At the ωB97X-D3(BJ) level, gaseous GaBr3(SMe2) (name: tribromo(dimethyl sulfide)gallium) shows a widest Br–Ga–S angle of 103 °.